Computed values

Crystal & Symmetry & Case & Theory & Remark & Result & measured \\
\hline
InP & I$\bar{4}$m2, #119 & - & GGA-PBE & - & lattice constant a 4.234 Å; lattice constant c 5.909 Å; density 4.572 g/cm³; mean distance to the nearest neighbour 2.581 Å; mean distance from P to its 4 nearest neighbours 2.581 Å & InP (F-43m): density 4.79 g/cm³ (300 K) \\
LaYTaNbO$_8$ & C2, #5 & - & DFT-LDA & - & formation energy -3.59 eV per atom & - \\
PdZnAl$_4$ & I422, #97 & (100) surface plane, 9.3 Å film & GGA-PBE & - & surface energy 1.00 J/m² & - \\
CdZn$_5$O$_6$ & P3m1, #156 & Ni incorporated on the Zn sublattice (site 1 of 5), 1 in 15 & HSE & doubtful: the moment doesn't fit the electron count, so bands are partly filled on this k-mesh & theoretical widest gap near the Fermi level 1.609 eV; theoretical gap between filled and empty levels 0.000 eV; net spin moment of the cell 2.222 μB; largest spin moment on one atom 1.733 μB & - \\